Calculated properties

r2SCAN+SOC run on KSrB5O9 [No. 14] finished: SOC-induced valence-band spin splitting = 0.00 meV, linear-in-k valence-band spin-splitting parameter = 0.00 eV Å, spin splitting of the conduction band = 0.00 meV, CB spin-splitting coefficient α = 0.00 eV Å
r2SCAN+SOC run on Nb3Ni5Sb5 [No. 5] finished: SOC-induced valence-band spin splitting = 7 meV, linear-in-k valence-band spin-splitting parameter = 0.14 eV Å, spin splitting of the conduction band = 13 meV